DFT results

Within PBEsol, the band of the twist of CH2 bonded to C and N (mixed with the rock of CH3 bonded to C; one mode per cell) at the reacting site after the step O-SiMe3* + SiH2(NEt2)2 → O-SiH2(NEt2)* + SiMe3(NEt2) (earlier: SiMe3(NMe2) binds at O-H and loses NMe2 as HNMe2) on α-cristobalite SiO2(101) with 4.9 single silanols per nm² (1.6 nm² cell) (remark: not checked against measurements; the product may have lower forms; rough, from few k-points) is found to have an IR intensity per cell summed over both in-plane directions of 15 km/mol.